Calculated properties

Si(OEt)4 adsorbed on Si(100)-(2×1), with one Cl on each dimer atom, coverage 0.85 per nm², intact / rev-vdW-DF2//r²SCAN+rVV10 (remark: not checked against measurements) / adsorption energy (negative if bound) -0.52 eV
amorphous InGaZnO4 of low density (5.53 g/cm³), O atom (bonded to 1 In, 1 Ga and 1 Zn; 3.86 Å from the defect) at interstitial H (charge -1; as a hydroxyl; nearest metals Zn at 2.3 Å, Zn at 2.4 Å, Ga at 3.0 Å, In at 3.0 Å and Zn at 3.0 Å) / r2SCAN meta-GGA (remark: such values missed their lab check; a learned potential made the glass; metals trap two of the electrons, and in HSE06 such forms are almost never as stable as charge +1; includes a lasting rearrangement of the glass) / NQCC C_Q for ¹⁷O 5.73 MHz / EFG tensor asymmetry 0.60
β-Si3N4(0001) surface terminated with 6.0 OH nm⁻² and 6.0 NH nm⁻², reaction O-[C3H9Si]* + Hf(NMe2)4 → O-Hf(NMe2)3* + [C3H9Si]NMe2 (Hf(NMe2)4 = tetrakis(dimethylamido)hafnium) at a full inhibitor layer of (dimethylamino)trimethylsilane (bound by SiMe3(NMe2) + H* → SiC3H9* + C2H7N; 2.0 per nm²), 1.50 nm² cell / ωB97M-V//r²SCAN+rVV10 (remark: not checked against measurements; the slab has a lower form) / reaction energy from the separated reactants to the adsorbed products 0.81 eV / ΔE_rxn (separated reactants → separated products) -0.78 eV
bilayer of WSSe (S-W-Se from the bottom) on MoSSe (S-Mo-Se from the bottom) in AbA CaC stacking, sites lettered from the bottom, anions in capitals, strained to a common lattice / HSE06-D3(BJ) on r²SCAN+rVV10 geometries (remark: not checked against measurements) / Δφ (electrostatic potential in vacuum, above minus below) 1542.1 mV
Mg–OH bond cleavage in gas-phase Mg(OH) / PBE0-D3(BJ)//ωB97X-D3(BJ) (remark: not checked against measurements) / bond cleavage energy at 0 K 3.01 eV
gas-phase dissociative electron attachment e⁻ + V(OiPr)3 → V(OiPr)2 + OiPr⁻ / ωB97M-V//ωB97X-D3(BJ) (remark: not checked against measurements) / thermochemical threshold at 0 K 1.78 eV
methyl-functionalized amorphous SiO2 (model of SiOCH) with 2.8 Si-CH3/nm² and 1.4 OH/nm², reaction O-H* + Ru(chd)(CO)3 → O-Ru(CO)3(chd·H)* (Ru(chd)(CO)3 = tricarbonyl(1,3-cyclohexadiene)ruthenium) at a full inhibitor layer of butylphosphonic acid (bound by BuPO3H2 + OH* → PC4H10O3* + H2O; 0.7 per nm²), 1.45 nm² cell / r²SCAN+rVV10 (remark: not checked against measurements; one patch of a glass that a learned potential made; the slab may have a lower form) / reaction energy from the separated reactants to the adsorbed products 1.63 eV
the gas-phase dissociation MoO2EtCl⁻ → MoO2Cl + C2H5⁻ / ωB97M-V//ωB97X-D3(BJ) (remark: not checked against measurements) / D(0 K) 5.30 eV
H2_ad → 2 H_ad on Mo(110) with a preadsorbed H layer of 10.7 atoms nm⁻², 1.12 nm² cell / harmonic transition-state theory on r²SCAN+rVV10//rev-vdW-DF2 (remark: the same calculation in rev-vdW-DF2 missed its lab check on clean surfaces' barriers) / log10 k_b (s⁻¹ per site, unit coverages) at 300 °C 3.3 / log10 of the unblocked reaction probability per gas-surface encounter at 300 °C (no blocking by the layer) -0.1
reaction Cu(CF3C(O)CC(CF3)O)(hfac)* → Cu(hfac)* + CF3C(O)CC(CF3)O* on Cu(111), hfac: hexafluoroacetylacetonate / harmonic transition-state theory on optB88-vdW//rev-vdW-DF2 (remark: the same calculation in rev-vdW-DF2 missed its lab check on barriers; the saddle has no imaginary mode on a rigid slab) / log10 of the forward rate coefficient in s⁻¹ at 200 °C 10.7 / log10 of the forward rate coefficient in s⁻¹ at 300 °C 10.9 / log10 of the forward rate coefficient in s⁻¹ at 400 °C 11.1 / log10 k_b (s⁻¹ per site, unit coverages) at 300 °C 12.4
LuRu (Pm-3m) / r2SCAN meta-GGA (remark: not checked against measurements) / squared intraband plasma frequency in energy units, ħ²ω_p² 53.7 eV²
elementary step Ti(CH3NCH2)* → Ti* + CH3NCH2* on the Si/Ti-terminated Ti5Si3(0001) slab / optB88-vdW//rev-vdW-DF2 (remark: this method puts whole depositions too far uphill; the program warned about an electronic state) / ΔE_r (each adsorbed species calculated separately) 0.29 eV
Fe grown pseudomorphically on Co(0001), 1 monolayer / r²SCAN+rVV10 / vacuum level relative to the Fermi level 5.13 eV / nearest-neighbor distance from the first layer to substrate Co 2.42 Å / QTAIM (Bader) charge per atom of the first layer 0.05 e / layer-resolved Hirshfeld spin moment per atom of the top layer, absolute value 2.80 μB / d-band center (ε_d) of the topmost layer relative to E_F -1.19 eV
gas-phase dissociation LaCl3(SMe2) → LaCl2(SMe2) + Cl / r²SCAN-D4//ωB97X-D3(BJ) (remark: not checked against measurements) / bond cleavage energy at 0 K 5.51 eV
glassy AlOF, reaction Al* + 3 F* → Al vacancy + AlF3(g) at a top Al atom (originally bonded to 4 F and 2 O), in a rebuilt form of the surface, 1.39 nm² cell / r²SCAN+rVV10 (remark: not checked against measurements; one site of one small amorphous model) / desorption energy of the volatile etch product 5.59 eV
tungsten atom in place of scandium at the Σ5 [001](210) symmetric tilt grain boundary in L12 Al3Sc, substituting on the most compressed Sc site, one solute atom per 1.12 nm² / r2SCAN meta-GGA (remark: not checked against measurements) / segregation energy relative to a substitutional site in bulk Al3Sc (negative = favorable segregation) -0.43 eV
amorphous 3:1:2 indium-gallium-zinc oxide, Zn atom (bonded to 5 O at 1.96 to 2.21 Å), defect-free, quenched sample 4 / HSE06 on r²SCAN geometries (remark: such values missed their lab check; a learned potential made the glass) / ⁶⁷Zn C_Q -21.2 MHz
hcp Ru (11-24)[1-100] symmetric tilt grain boundary containing Ta, substituting on the most compressed Ru site, one solute atom per 0.65 nm² / r2SCAN meta-GGA (remark: this method missed its lab check) / segregation energy relative to a substitutional site in bulk Ru (negative = favorable segregation) -0.04 eV
hydroxylated monoclinic HfO2(-111), with 2.3 terminal OH and 2.3 bridging OH per nm², reaction O-H* + Si(nPr)(OMe)3 → O-Si(nPr)(OMe)2* + MeOH (first ligand exchange), 1.31 nm² cell / r²SCAN+rVV10 / net Bader charge of the reacting H atom at the saddle point 0.64 e / net Bader charge of the reacting Si atom at the saddle point 3.22 e
W6 cluster on W(110), lowest form found, unreacted with the surface / RPBE (remark: the same calculation in r2SCAN+rVV10 missed its lab check) / average adatom–adatom binding energy per atom of the cluster, isolated-adatom reference (positive = attractive) 0.45 eV / E_(N−1) + E_1 − E_N (adsorbed clusters and isolated adatom) 0.89 eV / E_form per atom (vs. bulk metal) 0.78 eV / average energy per atom needed to remove all atoms of the cluster from the surface to vacuum as free atoms 6.88 eV / energy cost of dividing into two surface-bound clusters with 4 and 2 atoms 1.06 eV / energy cost of dividing into two surface-bound clusters with 3 and 3 atoms 1.50 eV
CaTiO3-based perovskite alloy with 1 La on the Ca sublattice and 1 Ga on the Ti sublattice per 8 formula units, one quasi-random cell, stress-free, space group P1, pseudocubic axes a ≤ b ≤ c / DFT (PBEsol) (remark: the same calculation in r2SCAN+rVV10 missed its lab check; the cell is polar, so this may be a frozen ferroelectric's response) / polar soft-mode frequency ω_SM along a 85 cm⁻¹ / soft-mode frequency ω_s in the b direction 79 cm⁻¹ / soft-mode frequency along the c axis 89 cm⁻¹ / Δε_soft/ε_ion along a 0.14 / soft-mode share of the b-axis lattice permittivity 0.35 / proportion of the ionic dielectric response along c arising from the soft phonon 0.19
H-covered 4H-SiC(000-1) with bilayer steps, apart from the reacting sites, reaction SiCl2(g) → SiCl2* (addition to dangling bonds; the Si atom bridges the two sites) at two neighbouring atoms of a step's edge (bare Si and bare Si), 2.62 nm² cell / ωB97M-V//r²SCAN+rVV10 (remark: not checked against measurements; a structure isn't fully relaxed; its electronic state is in doubt) / energy of reaction, from isolated reactants to product -3.53 eV
gas-phase dissociation ZrCp(NMe2)2⁻ → ZrCp(NMe2)⁻ + NMe2 / ωB97M-V//ωB97X-D3(BJ) (remark: not checked against measurements; a ground state's spin is unsure; more diffuse functions might bind the anion more; the ion is at best metastable) / D(0 K) 3.65 eV
amorphous Al2O3 on ZnO(11-20), Zn atom (bonded to 4 O at 1.97 to 1.98 Å; 5.6 Å into the ZnO from the interface) in a stack / r²SCAN ΔSCF on HSE06 geometries (remark: atoms' shifts narrowly missed their lab check; one small model of the interface) / Zn 2p BE shift (reference: mean peak position inside the ZnO) 0.00 eV